Computed values

r2SCAN run on B on Ta's site in amorphous TaB2, mean over sites (remark: not checked against measurements; a learned potential made the glass; some hops differ from the host atom's; sites were chosen for an easy hop of the host's atom) finished: attractive interaction energy with a neighbouring Ta vacancy (negative if repulsive) = -0.03 eV
r2SCAN run on indium gallium oxide (amorphous, 1 In per 5 Ga), In atom (bonded to 6 O; 3.76 Å from the defect) at an O vacancy (charge +2; the missing O was bonded to 1 In and 2 Ga; nearest metals Ga at 2.1 Å, In at 2.3 Å, Ga at 3.1 Å, Ga at 3.5 Å and In at 3.6 Å) (remark: such values missed their lab check, which had only other elements; a learned potential made the glass) finished: ¹¹⁵In quadrupolar coupling constant C_Q = 371 MHz, electric field gradient asymmetry parameter = 0.28
r2SCAN run on β-SiC, B–P defect pair (B_Si–P_Si), 3C polytype, charge 0, Cs symmetry, local vibrational mode: the 2nd highest of 4, mostly of atoms other than the defect's P and B, in a phonon gap finished: fraction of the mode's kinetic energy on a C atom 1.75 Å from the defect's B atom (larger fraction of 2 such atoms) = 0.25, lesser of the fractional contributions to the mode kinetic energy from the 2 C neighbours 1.75 Å away from the B of the defect = 0.18, fractional contribution to the mode kinetic energy from a C neighbour 1.77 Å away from the B of the defect = 0.10, fraction of the mode's kinetic energy on a C atom 1.83 Å from the defect's P atom (larger fraction of 2 such atoms) = 0.04, fractional contribution to the mode kinetic energy from a C neighbour 1.82 Å away from the P of the defect = 0.04, lesser of the fractional contributions to the mode kinetic energy from the 2 C neighbours 1.83 Å away from the P of the defect = 0.03
harmonic transition-state theory on RPBE//rev-vdW-DF2 run on loss of one H atom from adsorbed CH3CH(CH3)OH to the Mo(110) surface, leaving CH3CH(CH2)OH* and H*, at a bromine precoverage of 5.3 atoms per nm², slab cell with a surface area of 1.12 nm² (remark: any barrier to entering the layer is left out; may be too fast, as any rise to the separated fragments isn't counted) finished: base-10 logarithm of the reaction probability per incident gas molecule at 300 °C, if not blocked by the layer = -17.0
RPBE//rev-vdW-DF2 run on Al(iPr-amd) adsorbed on Al-terminated Ni2Al3(10-11), iPr-amd: N,N'-diisopropylacetamidinate (remark: the same calculation in rev-vdW-DF2 missed its lab check) finished: formation energy taking Al(s), CH4(g), NH3(g) and H2(g) as the reference states = 8.25 eV
LAK on r2SCAN geometries run on amorphous In-Ga-Zn-O (In:Ga:Zn = 1:2:1), Zn atom (bonded to 5 O at 1.96 to 2.33 Å), defect-free, melt-quenched sample 6 (remark: such values missed their lab check; a learned potential made the glass) finished: ⁶⁷Zn quadrupolar coupling constant C_Q = 9.9 MHz
r2SCAN+rVV10 run on acetylacetone (enol) adsorbed on fluorinated wurtzite ZnO(0001), with 5.6 bridging F per nm², adsorbed without dissociation, 0.92/nm² (remark: the slab has an unscreened polarization field; a bond of the surface opens) finished: E_def(surface) = 1.57 eV, deformation energy of the adsorbate = 1.48 eV, adsorbate-surface interaction energy E_int at the adsorbed geometry = -4.87 eV, non-local dispersion part of the adsorption energy = -0.47 eV
r2SCAN+rVV10 on rescaled r2SCAN geometries run on ZrSi2 (#63), O at a vacancy trap on the Zr sublattice (remark: not checked against measurements) finished: common logarithm of the vacancy content per matrix atom that puts half of the O in O–vacancy complexes at 100 °C = -10.2, common logarithm of the vacancy content per matrix atom that puts half of the O in O–vacancy complexes at 400 °C = -6.0, common logarithm of the vacancy content per matrix atom that puts half of the O in O–vacancy complexes at 800 °C = -4.1
optB88-vdW on rev-vdW-DF2 geometries run on bare θ-TaN(0001), ending in Ta, ordered monolayer of the amine C6H7N (R-NH2 → RNH2*, R = phenyl), 4.48 molecules per nm², 2 per cell (remark: not checked against measurements; noisy by about 0.05 eV) finished: substrate workfunction (WF) before SAM deposition = 5.26 eV
DD-PBE0 on HSE06 geometries run on bixbyite In2O3, substitutional Se impurity at the O site (Se_O), charge +1, spin 1/2, about C1 symmetry, nucleus: Se with 1 O at 2.36 Å and 4 In at 2.42 to 2.90 Å, part of the defect and with the most spin (remark: this charge is never the stable one; the isotropic part lacks core polarization) finished: isotropic ⁷⁷Se hyperfine coupling constant = 370 MHz, axial part b of the ⁷⁷Se hyperfine interaction (A∥ = a_iso + 2b) = 223 MHz
r2SCAN+rVV10 run on monolayer TaOBr2 in the NbOI2 structure, geometry optimization started from a polar phase (remark: not checked against measurements; it has no polar well) finished: Ta-O distance for Ta with 6 neighbors = 1.92 Å, min. Ta-Br bond length (Ta CN 6) = 2.58 Å, maximum Ta-Br distance for Ta with 6 neighbors = 2.67 Å
HISS + one-dimensional multiphonon theory with HSE06 coupling run on HfZrO4 (#7), vacancy–H defect pair (V_O–H_i), 2Hf+1Zr-coordinated O site (mean 2.11 Å), net spin polarization 0 μB in the +3 charge state and 1 μB in the +2 charge state (remark: one charge is never the lowest (negative U); the pair isn't bound at some charges; from an extrapolated curve; such values missed their lab check badly, and real capture can be far faster) finished: σ_n(T = 300 K) for direct multiphonon capture of an electron at a defect of charge +3 = 6.1e-15 cm²
transition-state theory with Eckart tunneling on PBE0-D3(BJ)//ωB97X-D3(BJ) run on gas-phase proton-transfer reaction RuF5 + HCOOH → Ru(HCOO)F4 + HF (remark: the same calculation in ωB97M-V missed its lab check on rates; overstated, as the saddle lies below the reactants) finished: log₁₀[k_∞(100 °C)/(cm³ molec⁻¹ s⁻¹)] = -9.5, log₁₀[k_∞(200 °C)/(cm³ molec⁻¹ s⁻¹)] = -9.8, log₁₀[k_∞(300 °C)/(cm³ molec⁻¹ s⁻¹)] = -10.5, log₁₀[k_∞(400 °C)/(cm³ molec⁻¹ s⁻¹)] = -11.0
DLPNO-CCSD(T)/CBS//B3LYP-D4 plus ωB97M-V/SMD solvation run on aqueous reaction of water with the SiBN model cluster SiF3-NHBH2 that breaks the Si–N bond, associative pathway in pure water, 3 extra explicit H2O (remark: this method missed its lab check; in ωB97M-V/SMD it lies below a neighboring minimum, so is no barrier from that side) finished: ΔG(TS3, Si–N cleavage) vs. separated reactants at 25 °C = 18.6 kJ/mol
transition-state theory on rev-vdW-DF2 with r2SCAN+rVV10's prefactor run on a single Al adatom on monolayer h-BN under 3% of biaxial tension (remark: the same calculation in r2SCAN+rVV10 missed its lab check on barriers; only a scale, as the barrier is under 3 kT) finished: Γ_hop per path in the easiest direction at 25 °C = 3.9e+11 s⁻¹, Γ_hop per path in the easiest direction at 100 °C = 6.3e+11 s⁻¹, Γ_hop per path in the easiest direction at 250 °C = 1.1e+12 s⁻¹, Γ_hop per path in the easiest direction at 400 °C = 1.5e+12 s⁻¹
harmonic transition-state theory on r2SCAN+rVV10//rev-vdW-DF2 run on reaction SiH2I2* → SiH2I* + I* on Si-terminated IrSi(011) (axes b < a < c) precovered with 8.9 Cl per nm², slab cell with a surface area of 1.57 nm² (remark: the same calculation in rev-vdW-DF2 missed its lab check on clean surfaces' barriers; any barrier to entering the layer is left out; DFT didn't follow the whole path) finished: base-10 logarithm of the reaction probability per incident gas molecule at 300 °C, if not blocked by the layer = -6.5